Within r2SCAN+rVV10, the etch step (*O)2SiF2 + CF3(g) → (*O)SiF2(CF3) + *O• (CF3• breaking the Si-O back bond, from the Si side) on low quartz SiO2(0001) with 9.7 F per square nanometre (1.44 nm² cell) (remark: this method missed its lab check on barriers; semilocal DFT tends to lower or remove radicals' barriers) is found to have an Ea from the adsorbed state of 2.77 eV, a transition-state energy vs. reactants at infinite separation of 2.56 eV, an Eb,rev of 0.13 eV and a maximum energy climb along the reaction path, from any state to a later one of 2.77 eV.

The reaction Al-O + H2 → Al-H + H-O of one molecule with one Al-O bond in HfAl2O5 in the amorphous state (at the bond with the lowest transition state found) was studied in PBE0-D3(BJ) on r2SCAN+rVV10 geometries (remark: barely checked against measurements; a learned potential made the glass; probably about 0.2 eV too low, to judge by coupled cluster on molecules; the search is unsure in glasses with a metal), where its ETS − E(lowest state of the molecule beside the bond) equals 0.20 eV.

Within ωB97M-V//r2SCAN+rVV10, the reaction NH3(g) + CH3* → NH2* + CH4(g) (exchange with a surface group; the molecule's H atom bonds to the surface group's C atom, and the rest of the molecule stays on the surface) at a surface In atom on otherwise adsorbate-free InN(11-20) surface (a neighbouring N bears H, 1.40 nm² cell) (remark: not checked against measurements) is found to have an Ea from the adsorbed state of 1.93 eV, a saddle-point energy relative to the separated reactants of 0.32 eV and an Eb,rev referenced to the adsorbed products of 0.52 eV.

The reaction S-H* + ZnEt2 → S-ZnEt* + C2H6 (first ligand exchange) on Ge(100)-(2×1), with one SH and one H on each dimer, and every SH on the same side of the row (1.28 nm² cell) was studied in ωB97M-V//r2SCAN+rVV10 with a CCSD(T) cluster correction (remark: r2SCAN+rVV10 missed its lab check on barriers), where its Ea from the adsorbed state equals 0.73 eV, its saddle-point energy relative to the separated reactants equals 0.04 eV, its Eb,rev referenced to the adsorbed products equals 2.06 eV and its ΔE‡_overall, largest rise from any state to a subsequent one, desorption step included equals 0.73 eV.